Simulation summary

The (110) surface of MgSn2Sb2 (Cmc21) (9.1 Å film) was studied in DFT (LDA) (remark: doubtful: it includes the strain energy of another functional's geometry), where its surface energy equals 0.61 J/m2.
Within mTASK, a (100) film of PtTe5 (about 10 Å thick, with S for the outermost Te) is found to have a density of states within about 0.2 eV of the Fermi level of 0.320 states/eV per atom.
Al2MnV (F-43m) was studied in DFT (LDA) (remark: doubtful: the gap is so narrow that the bands may be inverted), where its electron effective mass equals 0.85 m_e.
Within DFT-HSE06, an AsSTh(100) slab (P4/nmm) (9.9 Å film) is found to have a work function of 4.07 eV.
Within r2SCAN+D3(BJ), the (110) surface of BaSrMgIn (F-43m) (11.7 Å film) is found to have a surface energy of 0.52 J/m2.
Within DFT-r2SCAN, AlAsGa6Sb6 (Imm2) is found to have a lattice constant a of 4.295 Å, a lattice constant b of 30.04 Å and a lattice constant c of 6.061 Å.
Nb3Ta4 (P6/mmm) was studied in r2SCAN+SOC, where its formation energy equals 0.13 eV/atom.
Si_Al (5-fold site) in Ag3Al8Y3 (C2/m) (1 in 16) was studied in DFT-HSE06, where its density of states within about 0.4 eV of the Fermi level equals 0.317 states/eV per atom.
Within HISS, BaCuLa2 (P-3m1) is found to have a calculated band gap of 0.00 eV.
A neutral Co vacancy in Ta4IrCo (P4/mcc) (24-atom cell) was studied in DFT-r2SCAN, where its mean outward shift of the defect site's first shell of neighbours equals -0.026 Å and its largest shift of a host atom equals 0.078 Å.
Cd_Pd in Al4Ir3La2Pd (P-4m2) (1 in 4) was studied in TM, where its density of states within about 0.4 eV of the Fermi level equals 0.678 states/eV per atom.
Within sX-LDA, Co2PSiY (I4mm) is found to have a largest spin moment on one atom of 2.003 μB.
Within PBEsol+DMFT, a Ge2LaPd(001) slab (Cmcm) (4.4 Å film) is found to have a largest lasting moment of a d shell in the paramagnet of 0.021 μB, a largest instantaneous moment of a d shell of 0.762 μB and a mass enhancement of the quasiparticles of 1.008.
InN7Sc6 (I4/mmm) was studied in DFT-PBEsol, where its elastic constant C33 equals 380.4 GPa, its elastic constant C44 equals 153.5 GPa and its Poisson's ratio (Hill average) equals 0.208.
Within DFT-HSE06, neutral V_Te in ordered Mg0.5Zn0.5Se0.5Te0.5 (R3m) (28-atom cell) is found to have a calculated widest gap near the Fermi level of 1.324 eV and a calculated gap between filled and empty levels of 1.324 eV.
Within DFT (LDA), delafossite silver indium oxide (R-3m) (remark: doubtful: the gap is so narrow that the bands may be inverted) is found to have a hole mass (harmonic mean over directions) of 0.804 m_e.
MoTi2Zn2Zr (Cmmm) was studied in DFT-r2SCAN, where its density equals 6.911 g/cm³, its mean distance to the nearest neighbour equals 2.735 Å, its lattice constant a equals 4.506 Å, its lattice constant b equals 13.38 Å, its lattice constant c equals 3.297 Å and its mean distance from Ti to its 14 nearest neighbours equals 2.965 Å.
Within optB86b-vdW, PtS6SnTi (Cm) is found to have a calculated smallest direct gap of 0.891 eV.
Within DFT-HSE06, an Ag4Pd5(100) slab (I4/mmm) (8.4 Å film) (remark: doubtful: it includes the strain energy of another functional's geometry) is found to have a surface energy of 1.39 J/m2.
Within AM05, a neutral Ba vacancy (site 1 of 2) in Ba3Fe2InO9 (P-3m1) (30-atom cell) is found to have a density of states within about 0.4 eV of the Fermi level of 0.309 states/eV per atom, a spin polarisation near the Fermi level of -20.81 %, a net spin moment of the cell of 14.45 μB and a largest spin moment on one atom of 2.735 μB.
Within DFT-r2SCAN, a GeTaTi(001) slab (I4/mmm) (7.1 Å film) is found to have a surface energy of 1.47 J/m2.
Within WC, a C14 Laves phase ScTc2(10-10) slab (P63/mmc) (13.5 Å film) is found to have a density of states within about 0.2 eV of the Fermi level of 0.992 states/eV per atom.
Within DFT-PBEsol, a Cd2PbSe4Zn(010) slab (Cm) (10.6 Å film) is found to have an ionization potential of 5.11 eV.
Within HSE03, ordered In0.75Al0.25P0.625Sb0.375 (Pm) is found to have a calculated gap between filled and empty levels of 0.094 eV.
Within r2SCAN+rVV10, an InPd3Sn(100) slab (C2/m) (19.4 Å film) is found to have a work function of 4.32 eV.
The (110) surface of Rh3Cu7 (C2/m) (3.5 Å film) was studied in BEEF-vdW, where its density of states within about 0.2 eV of the Fermi level equals 1.288 states/eV per atom.
Within TM, a BaLaNO(11-20) slab (R3m) (9.4 Å film) is found to have an ionization potential of 2.18 eV.
The (110) surface of Co2CuAl2 (I4/mmm) (8.0 Å film) was studied in vdW-DF2 (remark: doubtful: it includes the strain energy of another functional's geometry), where its surface energy equals 1.15 J/m2.
V substituting for Zr in AlB2-type ZrB2 (P6/mmm) (1 in 8) was studied in DFT-r2SCAN, where its lattice constant a equals 3.144 Å, its lattice constant c equals 3.505 Å, its mean distance from the doped site to its 12 nearest neighbours equals 2.484 Å and its change in volume per atom equals -2.742 %.
Within DFT-r2SCAN, a Cl3IPdRb2(110) slab (Amm2) (4.1 Å film) is found to have an ionization potential of 5.80 eV.
Within DFT-PBEsol, neutral Pt_Pd (6-fold site) in Pd8PtSr3 (C2/m) (36-atom cell, from the pure elements) is found to have a formation energy of -0.06 eV.
P substituting for Sn in alpha-PbO2-type SnO2 (Pbcn) (1 in 8) was studied in DFT-PBEsol, where its substitution energy equals 1.22 eV.